r2SCAN meta-GGA run on BiLuOV in Pmma finished: maximum site-projected spin moment = 2.177 Bohr magnetons
GGA-PBEsol run on AsB4P3 in P3m1, +1.2% shear strain between [11-20] and [1-100] finished: total energy per atom referenced to zero strain = 0.887 meV/atom, shear component of the stress tensor = 1.964 GPa
SevenNet-l3i5 (machine-learned potential) run on C3LuTi3 in Cc (remark: without LO-TO splitting) finished: highest phonon wavenumber at q = 0 (without LO–TO splitting) = 660 1/cm
GW (G0W0 from PBE) run on carbon dioxide in P42/mnm, at 2 GPa finished: calculated min. direct gap = 11.04 eV
HSE12s run on Ba3CaTe2Se2 in Imm2 (remark: doubtful: it includes the strain energy of another functional's geometry) finished: energy difference ΔE with respect to the Cmmm ordered configuration = -25.58 meV/atom
GGA-PBEsol run on ordered SnHg3Se3Te0.5S0.5 in Imm2 finished: electronic DOS in a window of about ±0.4 eV centered on the Fermi energy = 0.301 states/eV per atom
DD-r2SCANH run on cesium hexaiodotellurate(IV) in Fm-3m finished: calculated min. direct gap = 3.102 eV
WC run on Bi4S7Sn in Cm, -4.5% uniaxial strain along [100], other dimensions held finished: hole eff. mass (directional harmonic avg.) = 0.361 m_0
TM run on GeIr2Mn in Fm-3m, on the lattice of ZnIr2Ge finished: electronic DOS in a window of about ±0.2 eV centered on the Fermi energy = 0.364 states/eV per atom, ⟨vF⟩ = 4.373 10⁵ m/s, near-EF spin polarization = 73.00 %, maximum site-projected spin moment = 3.640 Bohr magnetons
r2SCAN+SOC run on Ge4Ni3PtRh4 in P-43m, at 12 GPa finished: volume = 14.0 Å³/atom
vdW-DF-C09 run on ordered SnZnSe0.5Te1.5 in P3m1 finished: electron effective mass = 0.45 m_0
rMS-RPBEl run on Au2Rh7 in P-31m finished: electronic DOS in a window of about ±0.2 eV centered on the Fermi energy = 1.565 states/eV per atom
HSE06 hybrid DFT run on RbReO4 in I41/a finished: calculated band gap = 5.82 eV
GGA-PBEsol run on Sb4Te3 in R-3m finished: formation enthalpy = -0.08 eV/atom
vdW-DF-cx run on FeO6PbSr2 in I4/m (remark: not the ground state; doubtful: it includes the strain energy of another functional's geometry) finished: formation enthalpy = -2.07 eV/atom
HSE06 hybrid DFT run on Al3AuTi4 in P4/mmm (remark: doubtful: it includes the strain energy of another functional's geometry) finished: formation enthalpy = -0.42 eV/atom
GGA-PBEsol run on SrCu2GeS4 in P3221 finished: strong-absorption onset (α = 10 μm⁻¹) = 1.952 eV, R at 589 nm = 33.88 %, RI at 589 nm = 3.575, RI at 193 nm = 2.333, extinction coefficient at 193 nm = 1.631
vdW-DF2 run on ordered Mg0.4Zn0.6S0.4Se0.6 in Imm2, -1% biaxial strain in the (010) plane finished: hole eff. mass (directional harmonic avg.) = 0.486 m_0
SevenNet-l3i5 (machine-learned potential) run on Cl6Ge2Pb in C2/m (remark: doubtful: it relaxed to a cell whose proportions differ from the given one's by over 8%; without LO-TO splitting) finished: highest phonon wavenumber at q = 0 (without LO–TO splitting) = 286 1/cm
SevenNet-l3i5 (machine-learned potential) run on GePdPtSi in Pm finished: formation enthalpy = -0.56 eV/atom
HSE06 hybrid DFT run on Hg2Mg3Pd4 in P-3m1 (remark: doubtful: it includes the strain energy of another functional's geometry) finished: formation enthalpy = -0.62 eV/atom
GGA-PBEsol run on Co2IrPdSi4 in Pmmm finished: volume = 12.1 Å³/atom
GGA-PBEsol run on MoRu5Si4 in P4/mmm finished: lowest Γ-point phonon frequency excluding acoustic modes (imaginary reported as negative) = 50.64 1/cm
HSE06 hybrid DFT run on Rb3Nb2S11 in C2/c finished: calculated min. direct gap = 2.396 eV